Computed values

compound  case  functional  remark  result
N2O adsorbed on Si0.5Ge0.5(100)-(2×1), with one H on each dimer atom  coverage 0.82 per nm², intact  r2SCAN+rVV10  one random arrangement of the alloy; at best metastable, as a reacted form is lower in r2SCAN+rVV10  q_ads (Bader, net) -0.03 e; ΔE_vac on adsorption 0.03 eV
cyclo[C(CHCH₃)CHCHCHCHCH] surface species on ruthenium (101̄1)  -  rev-vdW-DF2  -  total net Bader charge summed over the adsorbate atoms -0.56 e; ΔΦ_ads at an area of 0.93 nm² per adsorbate -1.12 eV; highest harmonic wavenumber of the adsorbate 3087 1/cm
CO_ad on the mixed Co–Si termination of CoSi(100) already covered by Si adatoms at an areal density of 15.4 nm⁻²  1.17 nm² cell  rev-vdW-DF2  -  total net Bader charge summed over the adsorbate atoms -1.19 e; adsorption-induced work function shift Δφ 0.38 eV; highest harmonic wavenumber of the adsorbate 1661 1/cm
CCCHCHCCO(ads) on Mo(111)  -  rev-vdW-DF2  -  total net Bader charge summed over the adsorbate atoms -3.16 e; ΔΦ_ads at an area of 1.2 nm² per adsorbate 0.11 eV; highest harmonic wavenumber of the adsorbate 3056 1/cm
SiI₂CH₃ on Si-terminated hexagonal MoSi₂(101̄1)  -  rev-vdW-DF2  the surface itself rearranges  total net Bader charge summed over the adsorbate atoms -0.21 e; ΔΦ_ads at an area of 1.07 nm² per adsorbate -0.53 eV; highest harmonic wavenumber of the adsorbate 3031 1/cm
AlCl₃ adsorbate on the Al termination of θ-CuAl₂(001) with an existing chlorine adlayer of 8.2 atoms nm⁻²  1.46 nm² cell  rev-vdW-DF2  the surface itself rearranges; the layer rearranges into a higher form than its reference, and a lower one may exist; an adsorbed state may be short-lived  total net Bader charge summed over the adsorbate atoms -1.05 e; adsorption-induced work function shift Δφ 0.03 eV; highest harmonic wavenumber of the adsorbate 517 1/cm
NiO(acac) adsorbed on Ni(111)  acac: acetylacetonate  rev-vdW-DF2  -  total net Bader charge summed over the adsorbate atoms -0.97 e; ΔΦ_ads at an area of 0.85 nm² per adsorbate -0.95 eV; highest harmonic wavenumber of the adsorbate 3038 1/cm
WCl₅ on the fully Si–H terminated Si(111) surface  coverage 0.87 per nm², intact  r2SCAN+rVV10  -  q_ads (Bader, net) -0.12 e; ΔE_vac on adsorption 0.58 eV; adsorbate spin magnetic moment from Hirshfeld partitioning (absolute value) 0.98 μ_B
H₂Se on F-terminated monoclinic HfO₂(1̄11), 18.3 F per nm²  coverage 0.76 per nm², intact  r2SCAN+rVV10  the surface is metastable, as it has a lower form; a bond of the surface opens  q_ads (Bader, net) 0.15 e; ΔE_vac on adsorption -0.30 eV
F₂ on clean amorphous InGaZnO₄  coverage 0.86 per nm², intact  r2SCAN+rVV10  one small patch, and a learned potential made the glass; at best metastable, as a reacted form is lower in r2SCAN+rVV10  q_ads (Bader, net) -0.04 e; ΔE_vac on adsorption -0.04 eV
CH₃C(CH₃)N adsorbed on the N/Ti-terminated TiN(100) surface  -  rev-vdW-DF2  -  total net Bader charge summed over the adsorbate atoms -0.52 e; ΔΦ_ads at an area of 1.07 nm² per adsorbate -0.21 eV; highest harmonic wavenumber of the adsorbate 3040 1/cm
NO adsorbed on bare CoSi2(111), ending in a Si-Co-Si trilayer  coverage 0.91 per nm², intact  r2SCAN+rVV10  -  q_ads (Bader, net) -2.06 e; ΔWF on adsorption 0.00 eV; adsorbate spin magnetic moment from Hirshfeld partitioning (absolute value) 0.00 μ_B